First-principles data

At the MACE-MPA-0 (machine-learned potential) level, a monoclinic RuInO4(001) slab (No. 13) (10.4 Å thick film) (remark: not the ground state) shows an E_surf of 0.87 J/m².
According to DFT (r2SCAN), S substituting for O (2-fold site) in Al5N3O3 (Pmm2) (1 in 12) has a substitution energy E_sub of 3.31 eV.
According to hybrid DFT (HSE06), triclinic BaAsP2 (No. 2) has an average distance from As to its 2 nearest neighbors of 2.313 Å.
At the DFT-LDA level, monoclinic Co2Cu2In2BiSb (No. 6) shows an electronic DOS in a window of about ±0.4 eV centered on the Fermi energy of 0.565 states/eV per atom and a mixing energy relative to CoCuInBi and CoCuInSb in the Pmn21 structure of 8.322 meV atom⁻¹.
At the hybrid DFT (HSE06) level, trigonal KCdSbCl6 (No. 149) shows a calculated widest gap in the density of states around E_F of 4.281 eV and a calculated energy gap between occupied and unoccupied states of 4.281 eV.
At the MGGAC level, a monoclinic Cu2SiS3(010) slab (16.6 Å thick film) shows an EA of 4.66 eV.
According to DFT (PBEsol), Ni substituting for Cr in CrPd2Au (P4/mmm) (1 in 8) (remark: doubtful) has an electronic DOS in a window of about ±0.4 eV centered on the Fermi energy of 1.003 states/eV per atom, a spin polarisation near the Fermi level of 65.64 %, a total magnetic moment per cell of 21.27 Bohr magnetons and a largest local spin magnetic moment μ_spin of 3.161 Bohr magnetons.
At the DFT (r2SCAN) level, Na substituting for V in alpha-Sr2VO4 (I4/mmm) (1 in 5) shows a substitution energy E_sub of 3.55 eV.
According to hybrid DFT (HSE06), CrCo2 (P21/m) (remark: doubtful: a missing or small moment may come from starting with too little spin, or none) has an electronic DOS in a window of about ±0.4 eV centered on the Fermi energy of 0.677 states/eV per atom.
At the DFT-LDA level, a neutral germanium-site vacancy (VGe) in tetragonal Mn2CuGe (No. 123) (32-atom cell, chemical potentials of the pure elements) (remark: doubtful: it includes the strain energy of another functional's geometry) shows a defect formation energy of 3.83 eV.
At the hybrid DFT (HSE06) level, tetragonal Pd3CuGa2 (No. 123) shows an electronic DOS in a window of about ±0.2 eV centered on the Fermi energy of 0.285 states/eV per atom.
According to DFT (PBEsol), a tetragonal VGe2(100) slab (No. 139) (8.1 Å thick film) has a work function Φ of 4.53 eV.
At the hybrid DFT (HSE06) level, Au substituting for Ti in B2 TiRu (Pm-3m) (1 in 16) shows an electronic DOS in a window of about ±0.4 eV centered on the Fermi energy of 0.276 states/eV per atom.
According to DFT (r2SCAN), trigonal Ga6N2P3As (No. 156) has a length of lattice vector a of 3.674 Å and a lattice constant c of 18.01 Å.
At the DFT-LDA level, neutral nickel on the magnesium site (NiMg) in tetragonal MgNi4As2 (No. 136) (28-atom cell, chemical potentials of the pure elements) (remark: doubtful: it includes the strain energy of another functional's geometry) shows a defect formation energy of 1.00 eV.
According to r2SCAN+D3(BJ), a freestanding sheet of tetragonal Ti2SiAsTe2 (No. 115) (thickness of 3 layers) has an electronic DOS in a window of about ±0.2 eV centered on the Fermi energy of 0.327 states/eV per atom.